Calculated properties

We ran HSE06 ΔSCF on r²SCAN+rVV10 geometries on an N atom (bonded to 2 C and Si, and to Ga of the surface) of intact adsorbed SiH3(NiPr2) on clean (10-10)-oriented GaN surface (θ = 1.01 nm⁻²) (remark: not checked against measurements; at best metastable, as a reacted form is lower) and found that its N 1s binding energy shift relative to N bonded to 2 C and Si in gas-phase SiH3(NiPr2) is 0.96 eV.
When an N atom (bonded to 2 C and Ta, and to Si of the surface; N-C 1.49 to 1.50 Å, N-Ta 2.25 Å, N-surface Si 1.87 Å) of intact adsorbed Ta(NMe2)5 on pristine β-Si3N4(0001) (θ = 0.67 nm⁻²) is calculated with r²SCAN ΔSCF on r²SCAN+rVV10 geometries (remark: not checked against measurements; the surface is metastable, as it has a lower form; at best metastable, as a reacted form is lower), the N 1s core-level shift vs. N bonded to 2 C and Ta in gas-phase Ta(NMe2)5, averaged over 5 such atoms is 2.49 eV, the ΔBE_initial(N 1s) vs. N bonded to 2 C and Ta in gas-phase Ta(NMe2)5, 5-atom mean is 3.45 eV and the ΔEFS, final-state part of the N 1s CLS referenced to N bound to 2 C and Ta in gaseous Ta(N(CH3)2)5, mean of 5 such atoms is -0.96 eV.
When an N atom (bonded to 3 C, and to Cu of the surface) of intact adsorbed (3-dimethylaminopropyl)dimethylindium on bare Cu(111) surface (θ = 1.14 nm⁻²) is calculated with r²SCAN ΔSCF on r²SCAN+rVV10 geometries (remark: not checked against measurements; partly dissociated, with a bond stretched by over 18%; at best metastable, as a reacted form is lower), the core-level N 1s binding-energy shift (relative to N bonded to 3 C and In in gaseous InMe2(dmp), after adding the adsorbate-free surface's work function) is -1.08 eV, the initial-state part of the N 1s shift (relative to N bonded to 3 C and In in gaseous InMe2(dmp), after adding the adsorbate-free surface's work function) is 1.03 eV and the final-state (screening) part of the N 1s shift (relative to N bonded to 3 C and In in gaseous InMe2(dmp), after adding the adsorbate-free surface's work function) is -2.11 eV.
When an N atom (bonded to 2 H and C, and to Mo of the surface) of intact adsorbed tBuNH2 on bare Mo(110) surface (θ = 0.89 nm⁻²) is calculated with r²SCAN ΔSCF on r²SCAN+rVV10 geometries (remark: not checked against measurements), the core-level N 1s binding-energy shift (relative to N bonded to 2 H and C in gaseous tBuNH2, after adding the adsorbate-free surface's work function) is -0.16 eV, the initial-state part of the N 1s shift (relative to N bonded to 2 H and C in gaseous tBuNH2, after adding the adsorbate-free surface's work function) is 2.80 eV and the final-state (screening) part of the N 1s shift (relative to N bonded to 2 H and C in gaseous tBuNH2, after adding the adsorbate-free surface's work function) is -2.96 eV.
We ran HSE06 ΔSCF on an N atom (bonded to 3 Si at 1.72 to 1.76 Å; 3.4 Å from the defect's centre; 3.9 Å into the amorphous Si4O5N2 from the interface) at an N dangling bond (backed by two Si) with added F (charge 0; 3.7 Å into the amorphous Si4O5N2 from the interface) in a stack of Si4O5N2-on-silicon system with (001) substrate orientation (remark: atoms' shifts narrowly missed their lab check; one small model of the interface) and found that its N 1s XPS peak shift toward higher binding energy from the average position inside the amorphous Si4O5N2 before the defect is introduced is 0.14 eV.
We ran PBEsol ΔSCF on r²SCAN+rVV10 geometries on an N atom (in C2H7NOSb; bonded to 2 C and Sb; accepting an H bond from O) of the adsorbed product of the step O-Sb(NMe2)2* + H2O → O-Sb(NMe2)(OH)* + HNMe2 (earlier: Sb(NMe2)3 binds at O-H and loses NMe2 as HNMe2) on α-cristobalite SiO2(101) with 4.9 Q³ silanols/nm² (θ = 0.61 nm⁻²) (remark: not checked against measurements; the product may have lower forms; less sure, as electrons probably drifted into a level that the hole pulls down) and found that its core-level N 1s binding-energy shift (relative to N bonded to 2 C and Sb in gaseous Sb(NMe2)3) is 1.28 eV.
When an N atom (in C6H18N3Ti; bonded to 2 C and Ti, and to Al of the surface; one of 2 alike) of the adsorbed product of the step Ti(NMe2)4 → Ti(NMe2)3* + NMe2* on clean (10-10)-oriented AlN surface (θ = 1.08 nm⁻²) is calculated with HSE06 ΔSCF on r²SCAN+rVV10 geometries (remark: not checked against measurements; the product may have lower forms), the ΔBE(N 1s) vs. N bonded to 2 C and Ti in Ti(NMe2)4(g) is 0.63 eV.